According to RPBE//rev-vdW-DF2, NH3* → NH2* + H* on EtCp-precovered Ru(10-15) (1.8 EtCp/nm²) (1.69 nm² cell) (remark: the clean surface's cell may differ in width) has a TS energy shift, covered minus clean surface, gas-referenced of 0.59 eV.
At the RPBE//rev-vdW-DF2 level, Si2H6* → 2 SiH3* over Si-terminated Mo3Si(110) bearing 3.0 CO per nm² (1.35 nm² cell) (remark: the clean surface's value is doubtful) shows a TS energy shift, covered minus clean surface, gas-referenced of 0.08 eV.
At the optB88-vdW//rev-vdW-DF2 level, the reaction Mo(C6H6)2* + O* → Mo(cyclo[CCHCHCHCHCH])(C6H6)* + OH* on Mo(321) precovered with 10.8 O per nm² (1.67 nm² cell) (remark: the same calculation in rev-vdW-DF2 missed its lab check on clean surfaces' barriers; the barrier may be too high, as the path starts above the reactants' lowest state; it binds differently on the clean surface; the clean surface's cell may differ in width) shows a TS energy shift, covered minus clean surface, gas-referenced of 4.81 eV.
According to RPBE//rev-vdW-DF2, NH3* → NH2* + H* on Ir(111) with 2.5 Me-amd per nm² (1.61 nm² cell, Me-amd: N,N'-dimethylacetamidinate) (remark: the clean surface's cell may differ in width) has a TS energy shift, covered minus clean surface, gas-referenced of 0.26 eV.
According to RPBE//rev-vdW-DF2, N2H4* → NH2NH* + H* on Rh(111) precovered with 1.3 hfac nm⁻² (1.57 nm² cell, hfac: hexafluoroacetylacetonate) (remark: the clean surface's cell may differ in width) has a TS energy shift, covered minus clean surface, gas-referenced of -0.22 eV.
According to optB88-vdW//rev-vdW-DF2, the reaction CoCp(CO)2* → Co(CO)2* + (Cp)* on Si-terminated CoSi2(111) precovered with 3.4 (Cp) per nm² (1.49 nm² cell) (remark: the same calculation in rev-vdW-DF2 missed its lab check on clean surfaces' barriers; the barrier may be far too high, as the path may not begin at the reactant's lowest pose; the layer rearranges into a higher form than its reference, and a lower one may exist; the search may have missed a lower arrangement of the layer; DFT didn't follow the whole path; it binds differently on the clean surface; the clean surface's value is doubtful) has a TS energy shift, covered minus clean surface, gas-referenced of 1.55 eV.